Computed values

DFT-PBEsol predicts that Ti at infinite dilution in ScHf2N2 (Immm, no. 71) has an E_sol(Ti_Hf) of -0.14 eV, a solution energy of Ti on the Hf site at saturation of 0.08 eV and a volume change per Ti atom substituting for Hf of -3.8 Å^3.